DFT results

La2Cu2In (No. 127) by PBE -> E_f -0.35 eV atom⁻¹
ordered In0.5Al0.5As (No. 164) by r2SCAN (remark: without LO-TO splitting) -> highest Γ-point phonon frequency 267 1/cm
Sr2HfTiO6 (No. 123), under uniaxial strain of +1.2% in the [001] direction by PBEsol -> volume 12.9 Å^3/atom
Pb3Zr2O7 (No. 139), at p = 3 GPa by mBJ -> computed E_gap 3.10 eV
Mg5ZnS5Se (P2) by LDA -> computed smallest direct gap 2.676 eV
TiNb2MoCo8 (No. 115) by PBE -> volume 12.5 Å^3/atom
Zr2Ge2PF (No. 99) by PET-MAD-S 1.6 (machine-learned potential) (remark: without LO-TO splitting) -> highest Γ-point phonon frequency 341 1/cm
CsLuMn2O6 (P-6m2), at 6 GPa by PBE -> ΔV/V0 -6.208 %